## Ag3I2Br in P-6m2
PBEsol results
remark: doubtful: it includes the strain energy of another functional's geometry
formation energy per atom: -0.26 eV per atom

## Zn3Cd4SeTe6 in R3m, no. 160
PBE results
formation energy per atom: -0.46 eV per atom

## Sn2Zr2Te3Se5, 2D sheet
r2SCAN results
remark: doubtful: it includes the strain energy of another functional's geometry
formation energy per atom: -0.77 eV per atom

## strontium indium tantalum oxide Sr2InTaO6 in P21/c, no. 14
PBEsol results
formation energy per atom: -2.80 eV per atom

## aluminum hafnium titanium oxide Al4HfTiO10 in Amm2, no. 38
LAK results
remark: doubtful: it includes the strain energy of another functional's geometry
formation energy per atom: -3.41 eV per atom

## SnSiO4 in Cmmm
r2SCAN results
remark: doubtful: it includes the strain energy of another functional's geometry
formation energy per atom: -2.21 eV per atom

## indium gallium aluminum nitride InGaAlN3 in P3m1, no. 156
LDA results
formation energy per atom: -0.83 eV per atom

## gallium scandium oxide GaScO3 in R-3c, no. 167
PBE results
formation energy per atom: -2.56 eV per atom

## AlCu in R-3m
PBE results
formation energy per atom: -0.12 eV per atom
observed: AlCu (C2/m): formation enthalpy = -9.8 kcal/mol (298 K)

## In2TeS in Fmmm, no. 69
MACE-MPA-0 (machine-learned potential) results
formation energy per atom: -0.36 eV per atom

## zirconium titanium silicide ZrTiSi2 in Pmmm, no. 47
PBE results
formation energy per atom: -0.51 eV per atom

## Mg3SSe2 in P3m1
r2SCAN results
remark: doubtful: it includes the strain energy of another functional's geometry
formation energy per atom: -1.53 eV per atom

## lanthanum lutetium aluminum oxide La2LuAl3O9 in Cmmm, no. 65
MACE-MPA-0 (machine-learned potential) results
formation energy per atom: -3.40 eV per atom

## TiAlPbLaO6 in F-43m, no. 216
LDA results
formation energy per atom: -3.15 eV per atom

## GeScSbS4 in I-4m2, no. 119
PET-OMat-S (machine-learned potential) results
formation energy per atom: -0.72 eV per atom

## intermetallic Fe2CoPt in P-6m2, no. 187
PBEsol results
formation energy per atom: 0.07 eV per atom

## magnesium manganese telluride MgMnTe2 in P3m1, no. 156
PET-OMat-S (machine-learned potential) results
formation energy per atom: -0.49 eV per atom

## Ni4GeSi3 in Pm, no. 6
PBE results
formation energy per atom: -0.45 eV per atom

## platinum palladium nickel silicide Pt2PdNiSi4 in Pm, no. 6
SCAN results
remark: doubtful: it includes the strain energy of another functional's geometry
formation energy per atom: -0.67 eV per atom

## hafnium zirconium molybdenum nitride Hf2ZrMoN4 in P2/m, no. 10
PBEsol results
formation energy per atom: -1.59 eV per atom

## palladium aluminum silicide PdAl2Si2 in P-3m1, no. 164
LDA results
formation energy per atom: -0.10 eV per atom

## zirconium sulfide ZrS2 in I41/amd, no. 141
PBEsol results
formation energy per atom: -1.49 eV per atom
observed: ZrS2 (hexagonal, P-3m1): formation enthalpy = -577.4 kJ/mol (298 K)

## Mn2SeTe in P-4m2, no. 115
PBE results
remark: not the ground state; doubtful
formation energy per atom: -0.27 eV per atom

## scandium indium nitride ScInN2 in Pm, no. 6
PET-OMat-S (machine-learned potential) results
formation energy per atom: -0.82 eV per atom

## molybdenum phosphide MoP2 in C2/m, no. 12
SevenNet-0 (machine-learned potential) results
formation energy per atom: -0.60 eV per atom

## HfZrN2 in P4/mmm
LDA results
formation energy per atom: -2.18 eV per atom

## intermetallic Ti4FeIr2Ni in R-3m, no. 166
PBEsol results
formation energy per atom: -0.65 eV per atom

## titanium niobium carbide TiNbC2 in R-3m, no. 166
r2SCAN results
remark: doubtful: it includes the strain energy of another functional's geometry
formation energy per atom: -0.89 eV per atom

## lead tin titanium oxide Pb2SnTiO6 in P4/mmm, no. 123
r2SCAN results
remark: doubtful: it includes the strain energy of another functional's geometry
formation energy per atom: -2.06 eV per atom

## lead carbide Pb7C in Amm2, no. 38
r2SCAN+SOC results
remark: doubtful: it includes the strain energy of another functional's geometry
formation energy per atom: 0.50 eV per atom

## vanadium molybdenum sulfide VMoS5 in I4mm, no. 107
LAK results
remark: doubtful: it includes the strain energy of another functional's geometry
formation energy per atom: -0.29 eV per atom

## Pt5S3Se7 in Cm, no. 8
r2SCAN+rVV10 results
remark: doubtful: it includes the strain energy of another functional's geometry
formation energy per atom: -0.44 eV per atom